As measured, RuO2 (Pa-3) has a C44 of 144 GPa (cubic Pa-3, Brillouin scattering). When modified-fluorite ruthenium dioxide is calculated with MACE-MPA-0 (machine-learned potential), the shear modulus (Hill average) is 115.3 GPa, the Young's modulus (Hill average) is 304.7 GPa, the elastic constant C11 is 448.6 GPa, the elastic constant C12 is 202.8 GPa, the elastic constant C44 is 110.5 GPa and the Poisson's ratio (Hill average) is 0.322.